Simulation summary

## Mg3Zn2O5 (C2/m), neutral Zn vacancy, 30-atom cell
PW91 results
net spin moment of the cell: 1.996 μB
largest spin moment on one atom: 0.149 μB

## ordered Mg₀.₇₅Cd₀.₂₅F₂ (No. 47), neutral v_{Mg} defect (site 3 of 3), 36-atom cell
PBE results
remark: doubtful
net spin moment of the cell: 2 μB

## InAlAs2 (R3m), neutral Al-on-As antisite (next to 1 Al and 3 In), 32-atom cell
LAK results
remark: doubtful
net spin moment of the cell: 0.209 μB
largest spin moment on one atom: 0.017 μB

## stannite Cu₂CdSnSe₄ (No. 121), neutral v_{Sn} defect, 32-atom cell
PBEsol results
remark: doubtful
net spin moment of the cell: 0.427 μB
largest spin moment on one atom: 0.022 μB